Simulation summary

r2SCAN molecular dynamics run on m-ZrO2(-111) surface, modified from bare by replacing O with 2 F (0.8 nm⁻²), recoil ejection of F from the surface, kick along the outward normal to the F atom, which has 2 F-Zr bonds to the surface and lies 0.18 Å below the highest atom, 1.33 nm² cell at 0 K, one trajectory after a recoil of 8.194 eV (remark: the fragment may still share charge with the slab where its flight was stopped) finished: net upward shift of the fluorine atom 55.68 fs into the trajectory = 3.54 angstrom